Calculated properties

* O(2×2)/Ru(0001) surface with hcp-site O at 1/4 ML coverage, surface Ru atom (bonded to H and 9 Ru, and to C and Mo of the adsorbate; 1.1 Å below the adsorbate-free surface's top heavy atom) beside intact adsorbed Mo(C6H6)2, adsorbate coverage of 0.99 per nm²: r²SCAN+rVV10 (remark: partly dissociated, with a bond stretched by over 18%; at best metastable, as a reacted form is lower; a bond of the surface opens) bond length Ru-H 1.89 Å, shortest bond length Ru-Ru 2.63 Å, longest bond length Ru-Ru 2.76 Å, bond length Ru-C (to the adsorbate) 2.45 Å, bond length Ru-Mo (to the adsorbate) 2.90 Å